Computed values

Na₂CuGaO₄ (P2/m) by r²SCAN+U → volumetric mass density 4.73 g/cc, formation energy ΔEcp relative to the most competing phases 72 meV/atom